Computed values

r2SCAN+rVV10 run on Ba2GeSb4S10 (P4_2/mbc, #135) finished: shear modulus = 19 GPa, Young's modulus = 45 GPa
RPBE run on (112)-oriented TmPdGa5 surface (P4/mmm, #123) finished: adsorption energy of H by RPBE = 0.11 eV
DFT (r2SCAN) run on Y5Re2O12 (C2/m, #12) finished: density = 6.74 g/cm³, energy above competing phases = -15 meV/atom, cohesive energy = 6.86 eV/atom
DFT (r2SCAN) run on CaFe2Si2 (I4/mmm, #139) finished: largest atomic moment = 2.35 μB, magnetisation = 0.00 T, size of the spin polarisation at Fermi level = 0.00 %, lead of parallel spins over the best other order = -7 meV per magnetic atom
DFT (r2SCAN) run on BeGa2O4 (P2_1/m, #11) finished: density = 4.49 g/cm³, energy above competing phases = 55 meV/atom, cohesive energy = 5.26 eV/atom
DFT (r2SCAN) run on Dy2Ho2Ir3 (R-3m, #166) (remark: 4f levels left out) finished: calculated band gap = 0.00 eV
DFT (PBEsol) run on PtBiSb (P213) finished: bulk modulus = 107 GPa
DFT (r2SCAN) run on WCo7 (P-6m2, #187) finished: volume = 11.1 Å³ per atom
a learned potential, on slabs that it relaxed and DFT didn't run on Na2Cu(C3H2O3N3)4·6H2O (P-1, #2) finished: mean surface energy of the equilibrium shape, from slabs that a learned potential relaxed and DFT didn't = 0.28 J/m², share of the equilibrium shape on its main form of face, from slabs that a learned potential relaxed and DFT didn't = 39 %, flatness of the equilibrium shape, from slabs that a learned potential relaxed and DFT didn't = 2.13, elongation of the equilibrium shape, from slabs that a learned potential relaxed and DFT didn't = 1.23, sphericity of the equilibrium shape, from slabs that a learned potential relaxed and DFT didn't = 0.76
r2SCAN+U run on SrV10O15 (Cmce) (remark: the magnetic order is undecided) finished: largest atomic moment = 1.73 μB, magnetisation = 0.00 T, lead of parallel spins over the best other order = -58 meV per magnetic atom
r2SCAN+rVV10 run on Lu2GeTe (I4_1/amd, #141) finished: formation energy = -1.22 eV per atom
r2SCAN+rVV10 run on AuInSe2 (Ibam, #72) finished: magnetic moment = 0.00 μB per atom
hybrid DFT (HSE06) run on ScGaO3 (P6_3cm, #185) finished: calculated least direct gap = 5.07 eV, calculated band gap with spin-orbit coupling = 4.98 eV, density = 4.98 g/cm³, energy above competing phases = 3 meV/atom
hybrid DFT (HSE06) run on GaTa3O9 (Pmma, #51) finished: calculated band gap = 4.34 eV
r2SCANh run on Zn15TlSi16As16P16 (C2) finished: volume = 20.3 Å³ per atom
the study of a defect in HSE06 (on r2SCAN's structures) run on CuVO3 (C2/c, #15), Mo_V finished: defect's deepest level by HSE06, from the nearer band edge = 0.68 eV, dopant donor level below the conduction-band bottom, by HSE06 = 0.68 eV